Computed values

magnesium aluminum boride (MgAlB4) (space group Immm), neutral V_Al center, 24 atoms per supercell, pure elements as reference; SevenNet-0 (machine-learned potential); E_f 1.1 eV
HfSiO4 (space group Cmmm), (010) surface, 9.8 Å film; DFT (PBE); ionization potential 6.9 eV
intermetallic LiAg2Cd(110) surface (space group Fm-3m), film 9.1 angstroms in thickness; r2SCAN+D4; work function 4.0 eV
scandium aluminum oxide (ScAlO3) (space group R3c), Mg_Sc center, 1 out of 8; DFT (PBEsol) (remark: doubtful); total spin magnetic moment of the cell 0.924 μ_B